AlCl3 adsorbed on Al-terminated Al3Ti(110) was studied in rev-vdW-DF2, where its nearest-neighbour Al_ads–Ti_surf distance equals 2.73 Å, its minimum Al-Al bond length between adsorbate and surface equals 2.93 Å, its nearest-neighbour Cl_ads–Al_surf distance equals 2.37 Å and its maximum Al–Cl bond distance in the adsorbate equals 2.37 Å.